Simulation summary

* GaP, Pt_Ga, charge -2, spin 1/2, about Cs symmetry, nucleus: P with 3 Ga at 2.31 to 2.32 Å and 1 Pt at 2.33 Å, 2.33 Å from the atom with the most spin: DD-PBE0 on HSE06 geometries (remark: the isotropic part lacks core polarization) isotropic ³¹P hyperfine coupling a -13.7 MHz, axial ³¹P hyperfine coupling b (A∥ = a + 2b) 5.09 MHz